formula	case	method	remark	O 1s binding energy shift without final-state effects, relative to the O average in the defect-free film [eV]	ΔEB(O 1s, initial state) with respect to the same site in the defect-free cell [eV]
amorphous InGaZnO4 cooled from the melt at 270 K/ps	O atom (bonded to 1 In, 1 Ga and 2 Zn; 3.63 Å from the defect) at an O vacancy (charge 0; the missing O was bonded to 2 In and 1 Ga; nearest metals Ga at 1.1 Å, In at 2.0 Å, In at 3.0 Å, Zn at 3.2 Å and In at 3.6 Å)	r2SCAN meta-GGA	not checked against measurements; a learned potential made the glass; includes a lasting rearrangement of the glass; with the core hole its sign may differ	0.38	-0.47